Calculations on a Se atom (bonded to 2 H, and to Ru of the surface) of intact adsorbed H2Se on Ru(0001)-p(2×2)-O (θ = 1/4, hcp sites) (coverage 0.99 per nm²) with RPBE ΔSCF on r²SCAN+rVV10 geometries (remark: its lab check passed, but had no case like this; its calibration, in a metal, may not carry over; at best metastable, as a reacted form is lower) yield a Se 3d5/2 core-level binding energy relative to EF (calibrated against one experimental peak) of 55.84 eV.